Relaxed structures from a DFT study of vanadium (V, which isn't a vacancy) on Al's site in Ga7AlAs8 (F-43m)

They can include metastable forms and reference structures, such as a clean host or a free molecule. Learned potentials proposed many of the starting structures, and made any amorphous part.

A periodic cell (Al7As64Ga56V, charge -1, atomic moments summing to 2.4 μB), relaxed in r2SCAN:
128
Lattice="-11.3396 0 11.3396 0 11.3396 11.3396 -11.3396 11.3396 0" pbc="T T T"
As -1.415 1.416 1.421
As -4.251 4.253 1.415
As -7.084 7.087 1.412
As -9.921 9.924 1.415
As -4.255 1.416 4.251
As -7.088 4.255 4.25
As -1.414 4.256 4.251
As -9.928 7.088 4.254
As -4.253 7.089 4.252
As -12.758 9.924 4.255
As -7.085 9.93 4.254
As -9.923 12.758 4.256
Ga -2.833 2.834 5.667
Al -5.67 5.672 5.667
Ga -8.507 8.51 5.669
Al -11.341 11.341 5.662
As -7.087 1.416 7.082
As -9.925 4.254 7.086
As -4.253 4.256 7.085
As -12.773 7.091 7.082
As -7.086 7.088 7.085
As -1.412 7.089 7.083
As -15.595 9.911 7.082
As -9.925 9.93 7.085
As -4.25 9.928 7.087
As -12.753 12.755 7.084
As -7.085 12.779 7.08
As -9.909 15.596 7.083
Ga -11.34 2.833 8.509
Ga -5.67 2.834 8.504
Ga -14.149 5.652 8.529
Ga -8.51 5.675 8.506
Ga -2.832 5.673 8.505
Ga -11.347 8.504 8.492
Ga -5.672 8.511 8.506
Ga -14.183 11.336 8.494
Ga -8.497 11.351 8.492
Ga -11.334 14.184 8.495
Ga -5.649 14.153 8.53
As -9.914 1.417 9.921
As -12.732 4.253 9.947
As -7.086 4.257 9.921
As -15.594 7.089 9.908
As -9.929 7.095 9.921
As -4.255 7.089 9.923
As -18.421 9.922 9.919
As -12.761 9.923 9.919
As -7.091 9.931 9.92
As -1.415 9.919 9.921
As -4.249 12.735 9.947
As -15.592 12.756 9.924
As -9.92 12.762 9.918
As -12.754 15.595 9.923
As -7.089 15.597 9.909
As -9.921 18.424 9.92
Ga -11.338 0.003 11.336
Ga -14.168 2.832 11.338
Ga -8.504 2.836 11.342
Al -11.332 5.673 11.344
Ga -14.185 8.502 11.335
Ga -8.501 8.505 11.337
Ga -2.832 8.509 11.341
Al -17.013 11.339 11.335
Ga -11.341 11.343 11.336
Al -5.67 11.336 11.343
Ga -14.183 14.185 11.343
Ga -8.501 14.185 11.334
Al -11.339 17.017 11.336
Ga -17.013 17.015 11.35
As -9.934 4.252 12.742
As -4.249 9.937 12.742
As -12.754 7.093 12.751
As -7.092 7.095 12.761
As -15.592 9.93 12.755
As -9.925 9.926 12.754
As -18.421 12.756 12.752
As -12.762 12.76 12.756
As -7.09 12.756 12.75
As -15.595 15.598 12.768
As -9.928 15.595 12.752
As -12.755 18.425 12.752
Ga -14.17 5.674 14.17
Ga -8.511 5.652 14.163
Ga -17.009 8.51 14.171
Ga -11.338 8.503 14.179
Ga -5.648 8.514 14.163
Ga -19.845 11.349 14.171
Ga -8.502 11.34 14.177
Ga -2.833 11.336 14.171
Ga -14.186 11.352 14.183
Ga -22.673 14.175 14.171
Ga -17.05 14.204 14.191
Ga -11.349 14.186 14.178
Ga -5.672 14.172 14.169
Ga -8.509 17.011 14.17
Ga -14.201 17.052 14.19
Ga -11.346 19.848 14.171
As -9.913 7.091 15.585
As -12.757 9.93 15.587
As -7.09 9.916 15.584
As -15.6 12.779 15.593
As -9.929 12.758 15.586
As -12.773 15.6 15.589
As -18.428 15.653 15.588
As -15.65 18.428 15.589
Ga -14.171 8.51 17.007
Al -11.331 11.334 17.007
Ga -17.007 11.355 17.011
Ga -19.824 14.205 16.969
Ga -14.145 14.151 17.028
Ga -8.509 14.173 17.005
Ga -22.664 17.013 17.004
Ga -11.354 17.01 17.01
Ga -19.847 19.85 17.025
Ga -14.203 19.825 16.969
Ga -17.012 22.667 17.004
V -16.919 16.919 17.096
As -9.931 9.933 18.425
As -12.728 12.732 18.429
As -18.425 18.427 18.369
As -15.493 15.499 18.521
Ga -14.168 11.343 19.848
Ga -19.823 17.047 19.817
Ga -22.671 19.848 19.843
Ga -17.044 19.823 19.815
Ga -19.844 22.674 19.842
Ga -17.007 17.008 22.666
Ga -19.845 19.847 22.671

A periodic cell (Al3As32Ga28V, charge +1, net moment 1 μB), relaxed in HSE06:
64
Lattice="0 11.3396 0 -11.3396 0 0 0 0 11.3396" pbc="T T T"
Al -0.005 5.674 0.006
Al -5.663 11.335 0
As -7.085 1.422 1.417
As -1.413 1.419 1.411
As -9.915 4.25 1.408
As -4.242 4.261 1.406
As -7.081 7.084 1.408
As -1.423 7.088 1.418
As -9.917 9.924 1.411
As -4.251 9.911 1.424
Ga -8.501 0.001 2.829
Ga -11.324 2.827 2.825
Ga -5.629 2.828 2.819
Ga -8.519 5.698 2.817
Ga -2.828 5.661 2.831
Ga -5.684 8.5 2.834
Ga -0.007 8.514 2.821
Ga -2.828 11.338 2.824
As -7.094 4.259 4.248
As -1.398 4.253 4.237
As -9.938 7.091 4.244
As -7.08 9.926 4.25
As -1.424 9.917 4.248
As -9.921 1.407 4.253
As -4.246 1.407 4.252
As -4.284 7.023 4.313
Ga -2.804 2.823 5.633
Ga -8.518 8.518 5.637
Ga -5.668 0.001 5.668
Ga -8.523 2.822 5.678
V -5.705 5.633 5.699
Ga -11.338 5.669 5.666
Ga -2.827 8.503 5.676
Al -0.004 11.33 5.66
As -7.086 1.417 7.078
As -1.412 1.414 7.083
As -9.929 4.252 7.085
As -4.217 4.274 7.061
As -7.092 7.085 7.074
As -1.397 7.097 7.083
As -9.916 9.926 7.085
As -4.242 9.928 7.074
Ga -8.501 0.005 8.502
Ga -2.831 0.004 8.504
Ga -11.336 2.831 8.503
Ga -5.682 2.837 8.5
Ga -8.521 5.659 8.514
Ga -2.805 5.702 8.512
Ga -11.324 8.509 8.509
Ga -5.629 8.515 8.507
As -9.922 1.413 9.921
As -4.256 1.422 9.913
As -7.087 4.259 9.919
As -1.412 4.251 9.92
As -9.922 7.081 9.929
As -4.245 7.084 9.928
As -7.085 9.918 9.912
As -1.412 9.924 9.917
Ga -8.501 2.832 11.329
Ga -2.831 2.832 11.331
Ga -5.668 5.668 11.334
Ga -8.502 8.506 11.333
Ga -2.827 8.512 11.338
Ga -11.337 11.338 11.337

A periodic cell (Al3As32Ga28V, charge +1, net moment 3 μB), relaxed in HSE06:
64
Lattice="0 11.3396 0 -11.3396 0 0 0 0 11.3396" pbc="T T T"
Ga -11.335 0.003 -0.001
Ga -5.657 5.681 -0.001
Al -0.001 5.668 0.005
Ga -2.825 8.513 0.005
Al -5.668 11.337 0.004
As -7.087 1.412 1.408
As -1.415 1.417 1.411
As -9.922 4.247 1.405
As -4.246 4.249 1.409
As -7.086 7.087 1.408
As -1.415 7.082 1.41
As -9.922 9.917 1.41
As -4.254 9.92 1.411
Ga -8.498 0.008 2.834
Ga -2.825 -0.001 2.828
Ga -11.326 2.841 2.836
Ga -5.66 2.831 2.823
Ga -8.506 5.674 2.823
Ga -2.833 5.692 2.837
Ga -5.649 8.504 2.836
Ga 0 8.511 2.83
As -4.247 1.407 4.241
As -7.101 4.232 4.219
As -1.418 4.252 4.241
As -9.927 7.086 4.24
As -7.084 9.918 4.241
As -1.416 9.921 4.249
As -9.928 1.404 4.252
As -4.267 7.071 4.26
Ga -5.658 0.003 5.668
Ga -8.504 2.835 5.66
Ga -2.822 2.832 5.662
V -5.699 5.637 5.697
Ga -11.333 5.68 5.668
Ga -8.504 8.513 5.662
Ga -2.832 8.504 5.654
Al 0.001 11.337 5.669
As -7.086 1.411 7.079
As -1.415 1.41 7.082
As -9.925 4.249 7.08
As -4.225 4.233 7.1
As -7.1 7.111 7.101
As -1.417 7.088 7.079
As -9.923 9.922 7.081
As -4.245 9.918 7.079
Ga -8.497 0.005 8.502
Ga -2.83 0.009 8.505
Ga -11.333 2.839 8.501
Ga -5.655 2.835 8.51
Ga -8.504 5.685 8.51
Ga -2.82 5.674 8.509
Ga -11.326 8.506 8.503
Ga -5.659 8.516 8.509
As -9.926 1.409 9.914
As -4.261 1.405 9.923
As -7.087 4.249 9.919
As -1.41 4.249 9.919
As -9.93 7.074 9.925
As -4.244 7.089 9.921
As -7.084 9.924 9.919
As -1.415 9.916 9.912
Ga -8.5 2.835 11.333
Ga -2.829 2.838 11.331
Ga -8.498 8.509 11.332

A periodic cell (Al3As32Ga28V, net moment 2 μB), relaxed in HSE06:
64
Lattice="0 11.3396 0 -11.3396 0 0 0 0 11.3396" pbc="T T T"
Al -0.003 5.67 0.003
Al -5.663 11.332 0.003
As -7.086 1.415 1.406
As -1.412 1.416 1.413
As -9.922 4.248 1.408
As -4.246 4.255 1.409
As -7.082 7.091 1.412
As -1.415 7.088 1.412
As -9.919 9.922 1.412
As -4.246 9.921 1.414
Ga -8.502 0.004 2.828
Ga -11.333 2.834 2.83
Ga -5.659 2.827 2.82
Ga -8.509 5.676 2.821
Ga -2.831 5.675 2.831
Ga -5.66 8.506 2.833
Ga 0 8.508 2.826
Ga -2.828 11.337 2.827
As -9.928 1.407 4.25
As -4.247 1.412 4.248
As -7.096 4.239 4.228
As -1.409 4.253 4.245
As -9.924 7.09 4.247
As -7.085 9.926 4.245
As -1.415 9.92 4.245
As -4.264 7.071 4.263
Ga -8.512 2.825 5.659
Ga -2.82 2.828 5.66
V -5.692 5.64 5.688
Ga -11.336 5.671 5.667
Ga -8.508 8.514 5.661
Ga -2.833 8.504 5.658
Ga -5.665 11.338 5.666
Al -0.004 11.332 5.662
As -7.084 1.416 7.081
As -1.406 1.413 7.086
As -4.231 4.24 7.094
As -9.919 4.253 7.083
As -7.093 7.102 7.093
As -1.411 7.093 7.082
As -9.923 9.93 7.085
As -4.244 9.924 7.084
Ga -8.499 0.003 8.499
Ga -2.831 0.005 8.502
Ga -11.333 2.837 8.5
Ga -5.661 2.824 8.51
Ga -8.511 5.676 8.511
Ga -2.821 5.676 8.506
Ga -11.331 8.506 8.501
Ga -5.661 8.514 8.507
As -9.921 1.415 9.918
As -4.251 1.408 9.929
As -1.41 4.25 9.922
As -7.083 4.252 9.918
As -9.929 7.085 9.929
As -4.245 7.09 9.922
As -7.086 9.928 9.922
As -1.412 9.923 9.916
Ga -11.336 -0.001 11.335
Ga -8.502 2.835 11.33
Ga -2.83 2.834 11.334
Ga -5.667 5.671 11.335
Ga -8.501 8.505 11.332
Ga -2.827 8.509 11.338

A periodic cell (Al3As32Ga28V, charge -1, net moment 3 μB), relaxed in HSE06:
64
Lattice="0 11.3396 0 -11.3396 0 0 0 0 11.3396" pbc="T T T"
Ga -5.668 5.668 0
Ga 0.001 11.337 -0.001
As -7.085 1.41 1.411
As -1.418 1.42 1.417
As -4.252 4.248 1.426
As -9.925 4.251 1.41
As -7.088 7.083 1.424
As -1.391 7.089 1.391
As -9.916 9.918 1.417
As -4.246 9.944 1.391
Ga -8.502 -0.001 2.84
Ga -2.836 0.002 2.835
Ga -11.337 2.834 2.839
Ga -5.701 2.845 2.85
Ga -8.491 5.635 2.85
Ga -2.81 5.689 2.809
Ga -11.334 8.5 2.836
Ga -5.647 8.526 2.808
As -4.163 7.173 4.163
As -1.392 9.944 4.246
As -9.938 1.399 4.255
As -4.253 1.422 4.25
As -7.099 4.237 4.282
As -1.426 4.248 4.252
As -9.913 7.084 4.251
As -7.087 9.909 4.252
Ga -8.511 2.825 5.648
V -5.605 5.73 5.606
Ga -2.809 8.526 5.648
Ga -2.851 2.844 5.698
Ga 0 5.668 5.666
Ga -8.491 8.485 5.698
Al -11.336 11.338 5.673
Ga -5.669 11.336 5.666
As -7.084 1.419 7.084
As -1.411 1.412 7.084
As -4.282 4.236 7.099
As -9.918 4.252 7.083
As -7.099 7.054 7.098
As -1.425 7.081 7.087
As -9.924 9.924 7.085
As -4.254 9.91 7.086
Ga -8.498 0 8.497
Ga -11.335 2.837 8.497
Ga -5.648 2.825 8.512
Ga -2.851 5.636 8.491
Ga -8.512 5.688 8.51
Ga -11.338 8.496 8.501
Ga -5.7 8.485 8.49
Ga -2.839 11.338 8.5
As -9.92 1.415 9.921
As -4.254 1.398 9.936
As -7.085 4.252 9.917
As -1.411 4.25 9.922
As -9.938 7.081 9.935
As -4.253 7.084 9.913
As -7.085 9.925 9.923
As -1.418 9.919 9.917
Al -5.673 -0.001 11.335
Ga -8.497 2.838 11.336
Ga -2.84 2.834 11.335
Al -11.337 5.663 11.335
Ga -8.502 8.496 11.335
Ga -2.837 8.499 11.334

A periodic cell (Al3As32Ga28V, charge +2), relaxed in HSE06:
64
Lattice="0 11.3396 0 -11.3396 0 0 0 0 11.3396" pbc="T T T"
Al -0.004 5.676 0.005
Al -5.66 11.332 0.005
As -7.089 1.421 1.413
As -1.409 1.419 1.409
As -9.914 4.247 1.414
As -4.25 4.255 1.399
As -7.081 7.085 1.398
As -1.428 7.095 1.428
As -9.918 9.927 1.409
As -4.241 9.907 1.428
Ga -8.507 0.007 2.824
Ga -2.822 0 2.821
Ga -11.329 2.829 2.824
Ga -5.618 2.813 2.806
Ga -2.817 5.629 2.817
Ga -8.522 5.717 2.807
Ga -11.335 8.514 2.821
Ga -5.708 8.519 2.816
As -4.251 1.401 4.25
As -1.4 4.255 4.249
As -7.08 9.937 4.25
As -1.429 9.907 4.24
As -9.917 1.418 4.251
As -7.049 4.287 4.258
As -4.348 6.988 4.348
As -9.934 7.085 4.25
Ga -2.808 2.813 5.617
Ga -8.522 8.528 5.617
Ga -5.671 0.005 5.671
Ga -8.516 2.82 5.694
V -5.703 5.633 5.699
Ga -11.331 5.665 5.671
Ga -2.816 8.519 5.708
Al -0.005 11.331 5.658
As -4.261 4.29 7.045
As -7.046 7.075 7.045
As -7.085 1.413 7.085
As -1.414 1.421 7.088
As -9.923 4.251 7.085
As -1.399 7.085 7.081
As -9.915 9.922 7.087
As -4.25 9.936 7.08
Ga -8.505 0.002 8.505
Ga -2.824 0.008 8.506
Ga -11.332 2.83 8.505
Ga -5.694 2.821 8.515
Ga -8.515 5.642 8.515
Ga -2.808 5.717 8.522
Ga -11.328 8.512 8.506
Ga -5.618 8.528 8.521
As -9.921 1.413 9.92
As -4.253 1.418 9.917
As -1.414 4.248 9.914
As -7.085 4.251 9.922
As -9.918 7.083 9.917
As -4.251 7.086 9.934
As -7.088 9.921 9.915
As -1.41 9.926 9.915
Ga -11.336 0 11.334
Ga -8.506 2.83 11.331
Ga -2.824 2.829 11.328
Ga -5.671 5.665 11.33
Ga -8.507 8.512 11.328
Ga -2.822 8.514 11.335

A periodic cell (Al3As32Ga28V, charge +2, net moment 2 μB), relaxed in HSE06:
64
Lattice="0 11.3396 0 -11.3396 0 0 0 0 11.3396" pbc="T T T"
Al 0.001 5.67 0.006
Al -5.663 11.333 0.011
As -7.094 1.416 1.405
As -1.415 1.415 1.407
As -9.916 4.243 1.414
As -4.257 4.252 1.408
As -7.079 7.085 1.407
As -1.428 7.087 1.422
As -9.922 9.919 1.405
As -4.247 9.908 1.417
Ga -8.503 0.013 2.828
Ga -11.332 2.842 2.833
Ga -5.644 2.817 2.815
Ga -8.509 5.699 2.819
Ga -2.831 5.662 2.836
Ga -11.331 8.51 2.827
Ga -5.668 8.512 2.834
Ga -2.82 11.336 2.824
As -9.932 1.409 4.247
As -4.249 1.399 4.24
As -7.077 4.239 4.244
As -9.928 7.085 4.248
As -7.087 9.931 4.24
As -1.422 9.908 4.24
As -1.417 4.253 4.252
As -4.309 7.058 4.304
Ga -2.817 2.819 5.643
Ga -8.513 8.531 5.639
Ga -5.658 0.005 5.671
Ga -8.509 2.822 5.675
V -5.701 5.633 5.699
Ga -11.329 5.677 5.672
Ga -2.828 8.512 5.676
Al -0.004 11.334 5.661
As -7.091 1.404 7.081
As -1.412 1.414 7.085
As -9.922 4.245 7.076
As -4.248 4.239 7.076
As -7.063 7.124 7.063
As -1.414 7.088 7.074
As -9.927 9.921 7.083
As -4.243 9.93 7.082
Ga -8.501 0.002 8.505
Ga -2.823 0.013 8.51
Ga -11.329 2.839 8.504
Ga -5.666 2.819 8.516
Ga -8.496 5.668 8.502
Ga -2.817 5.699 8.512
Ga -11.328 8.506 8.504
Ga -5.64 8.535 8.518
As -9.927 1.409 9.915
As -4.256 1.407 9.927
As -7.084 4.245 9.911
As -1.417 4.247 9.915
As -9.92 7.078 9.914
As -4.253 7.088 9.921
As -7.089 9.925 9.924
As -1.413 9.918 9.913
Ga -11.333 0.003 11.338
Ga -8.503 2.835 11.329
Ga -2.827 2.841 11.336
Ga -5.66 5.677 11.334
Ga -8.497 8.508 11.335
Ga -2.823 8.51 11.337

A periodic cell (Al3As32Ga28V, charge -2), relaxed in HSE06:
64
Lattice="0 11.3396 0 -11.3396 0 0 0 0 11.3396" pbc="T T T"
Ga -5.666 5.67 0.002
As -7.08 1.41 1.4
As -1.417 1.42 1.417
As -4.253 4.248 1.425
As -9.925 4.255 1.4
As -7.088 7.084 1.425
As -1.405 7.086 1.403
As -9.916 9.918 1.417
As -4.249 9.931 1.403
Ga -2.839 0.002 2.838
Ga -11.337 2.844 2.836
Ga -2.838 5.697 2.838
Ga -11.334 8.496 2.838
Ga -5.638 8.498 2.838
Ga -8.492 11.338 2.836
Ga -5.712 2.844 2.857
Ga -8.491 5.623 2.857
As -9.929 1.407 4.247
As -4.247 7.089 4.247
As -1.404 9.932 4.248
As -4.251 1.421 4.251
As -1.425 4.247 4.252
As -7.054 4.282 4.292
As -9.915 7.085 4.251
As -7.089 9.911 4.252
Ga -8.491 2.845 5.627
Ga -2.838 8.498 5.638
Al -11.336 -0.001 5.666
Ga -2.857 2.844 5.712
V -5.655 5.68 5.654
Ga -0.003 5.67 5.666
Ga -8.491 8.479 5.711
Ga -5.666 11.333 5.666
As -7.081 1.423 7.08
As -1.4 1.409 7.08
As -9.912 4.255 7.08
As -4.292 4.282 7.052
As -7.053 7.043 7.052
As -1.425 7.084 7.088
As -9.926 9.936 7.08
As -4.252 9.911 7.088
Ga -8.494 0.007 8.494
Ga -2.837 -0.001 8.492
Ga -11.329 2.841 8.494
Ga -5.628 2.845 8.489
Ga -2.857 5.623 8.489
Ga -8.491 5.708 8.489
Ga -11.336 8.499 8.492
Ga -5.712 8.479 8.489
As -9.92 1.415 9.919
As -4.249 1.408 9.928
As -7.081 4.255 9.911
As -1.401 4.255 9.925
As -9.928 7.088 9.929
As -4.251 7.084 9.913
As -7.08 9.935 9.925
As -1.418 9.918 9.915
Al -5.667 -0.001 11.336
Ga -8.494 2.841 11.327
Ga -2.837 2.844 11.337
Al -11.336 5.668 11.336
Ga -8.492 8.499 11.337
Ga -2.84 8.496 11.332
Ga 0 11.336 11.338

A periodic cell (Al3As32Ga28V, charge -4), relaxed in HSE06:
64
Lattice="0 11.3396 0 -11.3396 0 0 0 0 11.3396" pbc="T T T"
Ga -8.499 2.837 -0.001
Ga -2.843 2.835 0.009
Ga -5.671 5.664 0
Ga -8.501 8.493 0.01
As -7.073 1.406 1.401
As -1.41 1.425 1.409
As -9.93 4.263 1.401
As -4.253 4.251 1.419
As -7.084 7.083 1.419
As -1.402 7.089 1.403
As -9.911 9.927 1.408
As -4.247 9.933 1.403
Ga -2.84 0.004 2.84
Ga -0.01 2.834 2.842
Ga -2.839 5.68 2.836
Ga -11.331 8.496 2.84
Ga -5.655 8.497 2.837
Ga -8.502 11.326 2.842
Ga -5.719 2.846 2.866
Ga -8.49 5.617 2.866
As -9.926 1.41 4.238
As -4.245 1.429 4.245
As -9.907 7.09 4.245
As -4.223 7.112 4.223
As -1.402 9.934 4.247
As -7.046 4.29 4.315
As -1.42 4.251 4.25
As -7.085 9.916 4.25
Ga -8.497 2.838 5.639
V -5.629 5.707 5.631
Al -11.334 0.001 5.66
Ga -2.867 2.846 5.718
Ga -0.001 5.664 5.668
Ga -8.49 8.469 5.718
Ga -2.837 8.5 5.654
Ga -5.671 11.335 5.667
As -4.314 4.289 7.047
As -7.048 7.021 7.047
As -7.079 1.428 7.078
As -1.402 1.406 7.074
As -9.907 4.256 7.078
As -1.418 7.083 7.081
As -9.929 9.934 7.074
As -4.253 9.919 7.082
Ga -11.338 2.838 8.497
Ga -5.641 2.837 8.498
Ga -2.867 5.619 8.488
Ga -8.499 5.694 8.498
Ga -5.717 8.469 8.488
Ga -0.012 8.491 8.501
Ga -8.498 11.338 8.497
Ga -2.844 11.325 8.501
As -9.91 1.426 9.91
As -4.239 1.409 9.925
As -7.08 4.255 9.907
As -1.402 4.263 9.927
As -9.926 7.098 9.925
As -4.246 7.09 9.908
As -7.073 9.934 9.927
As -1.409 9.926 9.911
Al -5.66 0 11.333
Al -11.336 5.676 11.333
Ga -2.84 8.495 11.332
Ga 0.001 11.337 11.338

A periodic cell (Al3As32Ga28V, charge -4, net moment 4 μB), relaxed in HSE06:
64
Lattice="0 11.3396 0 -11.3396 0 0 0 0 11.3396" pbc="T T T"
Ga -2.849 2.826 0.008
Ga -5.677 5.659 0.006
Ga -8.509 8.487 0.009
Ga -0.011 11.325 0.007
As -7.073 1.412 1.402
As -1.408 1.428 1.41
As -9.924 4.263 1.402
As -4.245 4.256 1.42
As -7.079 7.09 1.42
As -1.4 7.091 1.391
As -9.908 9.929 1.409
As -4.244 9.935 1.391
Ga -2.845 0.004 2.834
Ga -0.004 2.835 2.84
Ga -2.833 5.698 2.835
Ga -11.331 8.49 2.834
Ga -5.638 8.503 2.835
Ga -8.5 11.332 2.84
Ga -5.709 2.851 2.862
Ga -8.484 5.627 2.862
As -9.927 1.408 4.249
As -1.414 4.261 4.245
As -4.216 7.119 4.197
As -7.075 9.922 4.245
As -1.403 9.933 4.235
As -4.242 1.433 4.251
As -7.072 4.263 4.274
As -9.903 7.093 4.251
Ga -8.493 2.843 5.639
Ga -2.839 8.498 5.631
Ga -2.822 2.831 5.704
Ga -11.338 5.656 5.68
V -5.618 5.718 5.69
Ga -8.505 8.513 5.704
Ga -5.679 11.337 5.68
Al -0.001 11.334 5.653
As -7.085 1.433 7.086
As -1.395 1.391 7.077
As -4.235 4.202 7.083
As -9.903 4.25 7.085
As -7.135 7.101 7.084
As -1.421 7.088 7.073
As -9.944 9.94 7.077
As -4.248 9.915 7.074
Ga -5.639 2.833 8.497
Ga 0.001 2.827 8.502
Ga -2.847 5.614 8.485
Ga -8.503 5.696 8.497
Ga -5.721 8.489 8.485
Ga -0.012 8.49 8.504
Ga -8.509 11.337 8.502
Ga -2.845 11.324 8.504
As -9.911 1.425 9.925
As -4.254 1.396 9.933
As -7.074 4.262 9.893
As -1.405 4.254 9.93
As -9.939 7.082 9.933
As -4.255 7.081 9.887
As -7.082 9.93 9.93
As -1.414 9.922 9.908
Ga -8.493 2.843 11.333
Al -0.002 5.676 11.337
Ga -2.846 8.489 11.322
Al -5.66 11.333 11.337

A periodic cell (Al3As32Ga28V, charge -3, net moment 5 μB), relaxed in HSE06:
64
Lattice="0 11.3396 0 -11.3396 0 0 0 0 11.3396" pbc="T T T"
Ga -2.839 2.838 0.004
Ga -0.007 11.33 0.008
As -7.088 1.401 1.401
As -1.421 1.422 1.418
As -9.944 4.253 1.393
As -4.247 4.259 1.428
As -7.075 7.09 1.419
As -1.399 7.097 1.403
As -9.915 9.916 1.413
As -4.246 9.945 1.402
Ga -2.846 0.013 2.85
Ga -5.718 2.844 2.836
Ga -0.008 2.834 2.841
Ga -8.507 5.634 2.815
Ga -2.84 5.714 2.84
Ga -5.628 8.498 2.835
Ga -8.507 11.329 2.844
Ga -11.331 8.498 2.85
As -7.134 4.245 4.218
As -1.43 4.256 4.247
As -9.902 7.079 4.25
As -4.237 7.115 4.238
As -7.083 9.909 4.245
As -1.402 9.942 4.248
As -9.942 1.398 4.252
As -4.26 1.446 4.258
Ga -8.496 2.842 5.629
V -5.649 5.624 5.625
Ga -2.836 8.497 5.63
Ga -2.847 2.851 5.721
Ga -0.003 5.657 5.672
Ga -8.482 8.476 5.71
Ga -5.675 11.327 5.672
Al -0.002 11.337 5.663
As -7.071 1.444 7.071
As -1.402 1.409 7.088
As -9.898 4.257 7.078
As -4.238 4.261 7.128
As -7.065 7.064 7.075
As -1.418 7.09 7.078
As -9.921 9.935 7.078
As -4.246 9.912 7.082
Ga -8.487 0.011 8.488
Ga -11.327 2.842 8.5
Ga -5.632 2.844 8.498
Ga -2.825 5.636 8.505
Ga -8.486 5.705 8.49
Ga -5.705 8.479 8.486
Ga 0 8.501 8.496
Ga -2.841 11.331 8.504
As -9.916 1.409 9.911
As -4.248 1.401 9.939
As -7.085 4.25 9.904
As -1.394 4.255 9.935
As -9.929 7.09 9.929
As -4.246 7.085 9.911
As -7.076 9.935 9.919
As -1.412 9.92 9.916
Ga -8.506 2.835 11.331
Ga -5.675 5.657 11.338
Al 0 5.678 11.337
Ga -8.494 8.5 11.338
Ga -2.844 8.501 11.336
Al -5.663 11.338 11.338

A periodic cell (Al3As32Ga28V, charge -2, net moment 2 μB), relaxed in HSE06:
64
Lattice="0 11.3396 0 -11.3396 0 0 0 0 11.3396" pbc="T T T"
Ga -8.503 2.832 0.003
Ga -2.844 2.829 0.004
Ga -5.672 5.663 0
Ga -8.508 8.492 0.005
Ga -0.002 11.335 0.001
As -7.086 1.406 1.413
As -1.411 1.423 1.41
As -9.929 4.25 1.412
As -4.251 4.252 1.421
As -7.083 7.085 1.42
As -1.389 7.095 1.389
As -9.914 9.925 1.411
As -4.241 9.947 1.389
Ga -2.833 0.005 2.833
Ga -5.697 2.842 2.85
Ga -0.006 2.828 2.843
Ga -8.493 5.639 2.85
Ga -2.807 5.681 2.805
Ga -11.331 8.503 2.833
Ga -5.655 8.529 2.804
Ga -8.508 11.33 2.844
As -4.151 7.185 4.149
As -9.934 1.403 4.248
As -4.249 1.421 4.247
As -1.422 4.253 4.249
As -9.914 7.087 4.248
As -7.082 9.914 4.249
As -1.389 9.947 4.241
As -7.097 4.24 4.288
V -5.592 5.744 5.594
Al -11.334 0.001 5.668
Ga -8.517 2.819 5.657
Ga -2.851 2.842 5.696
Ga -0.001 5.663 5.67
Ga -8.493 8.485 5.696
Ga -2.806 8.53 5.653
Ga -5.672 11.336 5.671
As -7.087 1.417 7.086
As -1.413 1.407 7.085
As -9.919 4.249 7.086
As -4.288 4.238 7.098
As -7.098 7.047 7.098
As -1.421 7.084 7.081
As -9.928 9.922 7.086
As -4.251 9.915 7.081
Ga -5.658 2.818 8.518
Ga -0.002 2.832 8.502
Ga -2.85 5.639 8.493
Ga -8.519 5.677 8.518
Ga -5.697 8.485 8.492
Ga -0.007 8.492 8.507
Ga -8.503 11.334 8.502
Ga -2.844 11.329 8.506
As -9.919 1.416 9.92
As -4.248 1.402 9.933
As -7.087 4.248 9.919
As -1.412 4.249 9.927
As -9.934 7.088 9.932
As -4.249 7.087 9.914
As -7.087 9.923 9.927
As -1.412 9.924 9.914
Al -5.669 0.001 11.333
Al -11.335 5.668 11.333
Ga -2.834 8.502 11.331

A periodic cell (Al3As32Ga28V, charge -4, net moment 4 μB), relaxed in HSE06:
64
Lattice="0 11.3396 0 -11.3396 0 0 0 0 11.3396" pbc="T T T"
Ga -8.512 2.827 -0.001
Ga -2.837 2.836 0.002
Al -11.329 5.677 0.002
Ga -8.501 8.497 0.007
Al -5.655 11.336 0.003
Ga -0.015 11.323 0.009
As -7.091 1.388 1.394
As -1.412 1.427 1.409
As -9.937 4.248 1.412
As -4.242 4.261 1.411
As -7.073 7.09 1.416
As -1.385 7.098 1.396
As -9.909 9.927 1.407
As -4.236 9.938 1.405
Ga -2.838 0.011 2.847
Ga -5.704 2.826 2.811
Ga -8.492 5.624 2.835
Ga -2.836 5.704 2.823
Ga -11.32 8.498 2.843
Ga -5.633 8.496 2.834
Ga -8.505 11.316 2.849
Ga -0.022 2.831 2.854
As -9.933 1.401 4.242
As -4.254 1.44 4.247
As -7.094 4.203 4.216
As -1.434 4.263 4.25
As -9.896 7.082 4.25
As -4.199 7.122 4.219
As -7.073 9.908 4.249
As -1.384 9.948 4.239
Ga -8.499 2.834 5.637
V -5.685 5.697 5.605
Ga -2.83 8.513 5.631
Ga -2.868 2.853 5.72
Ga -0.009 5.657 5.678
Ga -8.479 8.471 5.719
Al -11.329 11.337 5.661
Ga -5.679 11.332 5.678
As -7.079 1.438 7.08
As -1.4 1.408 7.077
As -9.895 4.259 7.076
As -4.284 4.275 7.09
As -7.064 7.082 7.134
As -1.428 7.089 7.074
As -9.925 9.922 7.081
As -4.243 9.92 7.077
Ga -8.504 0.004 8.498
Ga -11.33 2.838 8.495
Ga -5.639 2.837 8.504
Ga -2.852 5.625 8.495
Ga -8.5 5.693 8.509
Ga -5.703 8.514 8.511
Ga -0.016 8.488 8.502
Ga -2.84 11.328 8.502
As -9.925 1.417 9.913
As -4.243 1.403 9.933
As -7.087 4.247 9.906
As -1.39 4.258 9.931
As -9.933 7.095 9.934
As -4.247 7.092 9.903
As -1.413 9.924 9.909
As -7.086 9.952 9.94
Ga -5.679 5.655 11.336
Ga -2.839 8.492 11.335
